| Crystal | Symmetry | Functional | Remark | Result |
|---|---|---|---|---|
| tetragonal TlInTe<sub>2</sub> | I4/mcm | r²SCAN+rVV10 | - | elongation of the equilibrium crystal shape 1.86; flatness of the equilibrium crystal habit 1; Wulff area fraction of the main facet family 38 %; Wulff-averaged surface energy 0.37 J/m2; E<sub>form</sub> (5 nm NP) -0.376 eV per atom; equilibrium crystal shape (ECS) sphericity Ψ 0.92 |
| ErCuW<sub>2</sub>O<sub>8</sub> | P-1 | DFT-HSE06 | 4f moments left out | magnetic moment per atom 0.00 μB/atom |
| BaTh(PO4)2 | C2/c | DFT-r2SCAN | - | enthalpy of formation -3.22 eV per atom |
| Y<sub>2</sub>In | P6<sub>3</sub>/mmc | DFT-r2SCAN | - | bulk modulus 56 GPa |
| Tl4Si5O12 | C2/c | G₀W₀@r²SCAN, before the exciton | - | theoretical E<sub>g</sub> (G0W0, no excitonic correction) 5.41 eV |
| U<sub>2</sub>V<sub>2</sub>O<sub>11</sub>(100) | P2<sub>1</sub>/c | DFT-r2SCAN | - | ionization energy 8.60 eV |
| Zn4BeS5 | I-4 | DFT-r2SCAN | - | density 3.88 g/cm3; energy above the convex hull of competing phases 9 meV per atom; E<sub>coh</sub> 3.45 eV per atom |
| In31NbS32 | Cm | DFT-r2SCAN | the magnetic order is undecided | maximum local moment m<sub>max</sub> 1.11 μ_B; magnetization 0.01 T; energy by which FM order is favored over the best competing order 0.0 meV per magnetic atom |